formula & system & theory & remark & result \\
\hline
gaseous Ta(iPr)F4 & name: tetrafluoro(isopropyl)tantalum & r²SCAN-D4//ωB97X-D3(BJ) & not checked against measurements & VIE 10.10 eV; adiabatic ionization potential 8.71 eV; vertical electron affinity 0.38 eV; electron affinity E(optimized neutral) − E(optimized anion) 0.81 eV; vertical electron detachment energy of the anion 1.75 eV \\
gaseous SrMe & name: methylstrontium & PBE0-D3(BJ)//ωB97X-D3(BJ) & not checked against measurements & VIE 5.19 eV; adiabatic ionization potential 5.16 eV; vertical electron affinity 0.80 eV; electron affinity E(optimized neutral) − E(optimized anion) 0.83 eV; vertical electron detachment energy of the anion 0.83 eV \\
gaseous RuOCl & name: chlorooxoruthenium & r²SCAN-D4//ωB97X-D3(BJ) & not checked against measurements; a ground state's spin is unsure; lacks the spin-orbit correction & VIE 9.52 eV \\
gaseous Ca(OH) & name: hydroxocalcium & PBE0-D3(BJ)//ωB97X-D3(BJ) & not checked against measurements & VIE 5.56 eV; adiabatic ionization potential 5.48 eV; vertical electron affinity 0.73 eV; electron affinity E(optimized neutral) − E(optimized anion) 0.76 eV; vertical electron detachment energy of the anion 0.78 eV \\
gaseous BMe(OMe) & name: methoxo(methyl)boron & PBE0-D3(BJ)//ωB97X-D3(BJ) & not checked against measurements & VIE 7.47 eV; adiabatic ionization potential 5.80 eV; electron affinity E(optimized neutral) − E(optimized anion) 0.01 eV; vertical electron detachment energy of the anion 0.26 eV \\
gaseous GeClBr2 & name: dibromochlorogermyl radical & B2GP-PLYP-D3(BJ)//ωB97X-D3(BJ) & not checked against measurements & VIE 9.17 eV; adiabatic ionization potential 8.18 eV; vertical electron affinity 2.93 eV; electron affinity E(optimized neutral) − E(optimized anion) 3.80 eV; vertical electron detachment energy of the anion 4.35 eV \\
gaseous ScCl3(NHMe2) & name: trichloro(dimethylamine)scandium & PBE0-D3(BJ)//ωB97X-D3(BJ) & not checked against measurements & VIE 10.35 eV; IE_ad (cation made up of loosely associated fragments) 9.31 eV; electron affinity E(optimized neutral) − E(optimized anion) 0.57 eV; vertical electron detachment energy of the anion 1.36 eV \\
gaseous GaBr3(PMe3) & name: tribromo(trimethylphosphine)gallium & ωB97M-V//ωB97X-D3(BJ) & not checked against measurements & VIE 9.50 eV; adiabatic ionization potential 8.97 eV; electron affinity E(optimized neutral) − E(optimized anion) 0.92 eV; vertical electron detachment energy of the anion 2.46 eV \\
gaseous Ga(NH2) & name: amidogallium & CCSD(T)//ωB97X-D3(BJ) & - & VIE 9.18 eV \\
gaseous GeClI2 & name: chlorodiiodogermyl radical & B2GP-PLYP-D3(BJ)//ωB97X-D3(BJ) & not checked against measurements & VIE 8.51 eV; adiabatic ionization potential 7.78 eV; electron affinity E(optimized neutral) − E(optimized anion) 3.73 eV \\
gaseous Zn(iBu) & name: isobutylzinc & r²SCAN-D4//ωB97X-D3(BJ) & not checked against measurements & VIE 7.01 eV; adiabatic ionization potential 6.82 eV; vertical electron affinity 0.60 eV; electron affinity E(optimized neutral) − E(optimized anion) 0.69 eV; vertical electron detachment energy of the anion 0.79 eV \\
gaseous W(PF3) & name: (trifluorophosphine)tungsten & CCSD(T)//ωB97X-D3(BJ) & not checked against measurements; includes a large, rough spin-orbit shift; a ground state's spin is unsure & VIE 7.33 eV; adiabatic ionization potential 6.80 eV \\
gaseous Au(N2) & name: (dinitrogen)gold & ωB97M-V//ωB97X-D3(BJ) & not checked against measurements & VIE 8.77 eV; IP_ad (cation rearranges during geometry optimization) 7.92 eV \\
gaseous InF3(SMe2) & name: (dimethyl sulfide)trifluoroindium & ωB97M-V//ωB97X-D3(BJ) & not checked against measurements & VIE 10.97 eV; IE_ad (cation made up of loosely associated fragments) 9.38 eV; vertical electron affinity 0.06 eV; electron affinity E(optimized neutral) − E(optimized anion) 1.41 eV; vertical electron detachment energy of the anion 2.78 eV \\
gaseous Zr(OiPr) & name: isopropoxozirconium & ωB97M-V//ωB97X-D3(BJ) & not checked against measurements & VIE 5.95 eV; adiabatic ionization potential 5.90 eV; vertical electron affinity 0.18 eV; electron affinity E(optimized neutral) − E(optimized anion) 0.33 eV; vertical electron detachment energy of the anion 0.46 eV \\
gaseous MoOS & name: oxosulfidomolybdenum & B2GP-PLYP-D3(BJ)//ωB97X-D3(BJ) & not checked against measurements; spin-contaminated & VIE 8.80 eV \\
gaseous Rh(thd)(CO) & name: carbonyl(2,2,6,6-tetramethyl-3,5-heptanedionato)rhodium & B2GP-PLYP-D3(BJ)//ωB97X-D3(BJ) & not checked against measurements & VIE 7.66 eV; adiabatic ionization potential 7.52 eV; vertical electron affinity 1.40 eV; electron affinity E(optimized neutral) − E(optimized anion) 1.83 eV; vertical electron detachment energy of the anion 2.63 eV \\
gaseous MoO(NH2)2 & name: diamidooxomolybdenum & PBE0-D3(BJ)//ωB97X-D3(BJ) & not checked against measurements; a ground state's spin is unsure & VIE 6.90 eV; adiabatic ionization potential 6.86 eV; vertical electron affinity 0.11 eV; electron affinity E(optimized neutral) − E(optimized anion) 0.91 eV \\
gaseous Se(NEtMe)(OH) & name: (ethylmethylamido)(hydroxo)selenium & PBE0-D3(BJ)//ωB97X-D3(BJ) & not checked against measurements & VIE 8.41 eV; electron affinity E(optimized neutral) − E(optimized anion) 0.33 eV; vertical electron detachment energy of the anion 1.96 eV \\
gaseous AlBr3(py) & name: tribromo(pyridine)aluminium & ωB97M-V//ωB97X-D3(BJ) & not checked against measurements & VIE 9.71 eV; adiabatic ionization potential 9.03 eV; vertical electron affinity 0.95 eV; electron affinity E(optimized neutral) − E(optimized anion) 1.46 eV; vertical electron detachment energy of the anion 1.77 eV \\
gaseous GaHEt & name: ethylhydridogallium & PBE0-D3(BJ)//ωB97X-D3(BJ) & not checked against measurements & VIE 7.30 eV; adiabatic ionization potential 6.33 eV; vertical electron affinity 0.57 eV; electron affinity E(optimized neutral) − E(optimized anion) 0.99 eV; vertical electron detachment energy of the anion 1.28 eV \\
gaseous RuFCl2 & name: dichlorofluororuthenium & B2GP-PLYP-D3(BJ)//ωB97X-D3(BJ) & not checked against measurements; an electronic state is unsure & VIE 9.77 eV; vertical electron affinity 2.83 eV; electron affinity E(optimized neutral) − E(optimized anion) 3.52 eV \\
gaseous LaOBr & name: bromooxolanthanum & CCSD(T)//ωB97X-D3(BJ) & not checked against measurements & VIE 9.25 eV; adiabatic ionization potential 9.21 eV; vertical electron affinity 1.02 eV; electron affinity E(optimized neutral) − E(optimized anion) 1.07 eV; vertical electron detachment energy of the anion 1.13 eV \\
gaseous SiHMe3 & name: trimethylsilane & PBE0-D3(BJ)//ωB97X-D3(BJ) & not checked against measurements & VIE 10.48 eV; adiabatic ionization potential 9.49 eV \\